PET-OMat-S (machine-learned potential) run on NiCu4 in I4/m finished: lowest zone-center optical phonon frequency (negative if imaginary) = 162.2 cm⁻¹
DFT (PBEsol) run on InCu3O2 in R-3m finished: lowest zone-center optical phonon frequency (negative if imaginary) = 73.96 cm⁻¹
DFT (r2SCAN) run on BeHgZn2S4 in I-42m finished: lowest zone-center optical phonon frequency (negative if imaginary) = 61.12 cm⁻¹, average ε_∞ = 6.047, zero-frequency electronic refractive index (directional average) = 2.459, signed birefringence (n_ε − n_ω) = -0.100
DFT (PBEsol) run on KBiO2 in C2/c, +1% biaxial strain in the (010) plane finished: lowest zone-center optical phonon frequency (negative if imaginary) = 65.59 cm⁻¹, average ε_∞ = 4.385, zero-frequency electronic refractive index (directional average) = 2.094
DFT (r2SCAN) run on Zn3S2Se in R3m finished: lowest zone-center optical phonon frequency (negative if imaginary) = 37.54 cm⁻¹, lattice thermal conductivity (κ_xx + κ_yy + κ_zz)/3 at room temperature = 15.49 W/m·K, lattice contribution to the thermal conductivity normal to the c axis at room temperature = 17.34 W/m·K, κ_L,c(300 K) = 11.78 W/m·K, average lattice thermal conductivity of the isotopically pure crystal at room temperature = 16.13 W/m·K
vdW-DF-cx run on GaInSe2 in R3m finished: lowest zone-center optical phonon frequency (negative if imaginary) = 67.96 cm⁻¹
PET-MAD-S 1.6 (machine-learned potential) run on NaGaPH in P3m1 finished: lowest zone-center optical phonon frequency (negative if imaginary) = 113.8 cm⁻¹
hybrid DFT (HSE06) run on Zr2C (dizirconium carbide) in P-31m finished: lowest zone-center optical phonon frequency (negative if imaginary) = 51.92 cm⁻¹
DFT (PBEsol) run on MnCo4Al2In in Pmmm finished: lowest zone-center optical phonon frequency (negative if imaginary) = 87.91 cm⁻¹
DFT (r2SCAN) run on Ni3In2Se2 in R-3m, -2.25% biaxial strain in the (11-20) plane, other dimensions held finished: lowest zone-center optical phonon frequency (negative if imaginary) = 85.45 cm⁻¹
HISS run on Sn3NO4F3 in R3, at 2.5 GPa finished: lowest zone-center optical phonon frequency (negative if imaginary) = 52.23 cm⁻¹
DFT (PBEsol) run on HfTiIn in P4/nmm finished: lowest zone-center optical phonon frequency (negative if imaginary) = 66.18 cm⁻¹
DFT (r2SCAN) run on CaMgSi in F-43m finished: lowest zone-center optical phonon frequency (negative if imaginary) = 229.8 cm⁻¹, lattice thermal conductivity (κ_xx + κ_yy + κ_zz)/3 at room temperature = 5.957 W/m·K, average lattice thermal conductivity of the isotopically pure crystal at room temperature = 6.063 W/m·K
PET-OMAD-S (machine-learned potential) run on BeAg2GeS4 in I-42m, on the lattice of BeAg2SnS4 finished: lowest zone-center optical phonon frequency (negative if imaginary) = 57.77 cm⁻¹
PET-OMAD-S (machine-learned potential) run on ordered In0.5Ga0.5P0.25As0.75 in P3m1 finished: lowest zone-center optical phonon frequency (negative if imaginary) = 35.95 cm⁻¹
DFT (PBEsol) run on NaBaLaI6 in P3 finished: lowest zone-center optical phonon frequency (negative if imaginary) = 40.87 cm⁻¹, average ε_∞ = 5.092, zero-frequency electronic refractive index (directional average) = 2.257, signed birefringence (n_ε − n_ω) = 0.064